When the initial uptake of bis(cyclopentadienyl)ruthenium after the inhibitor butanethiol (100 Pa; a layer with a one-molecule gap in each cell wherever it stays) on Cu(111) (bare) versus SiOCH, represented by methylated amorphous SiO2 with 2.8 Si–CH3 and 1.4 OH per nm² (precursor at 10 Pa) is calculated with transition-state theory on r2SCAN+rVV10 (no better than guessing on published processes) (remark: this method missed its lab check on sticking probabilities; first steps on ideal surfaces, not a film's selectivity; one patch of a glass that a learned potential made; the slab may have a lower form; this approach missed its lab check on selectivity; uptake on Cu(111) is rough; uptake on SiOCH may be too low), the log10 of the uptake rate on Cu(111) over that on SiOCH (150 °C) is -0.1 and the log10 of the uptake rate on Cu(111) over that on SiOCH (250 °C) is -0.8.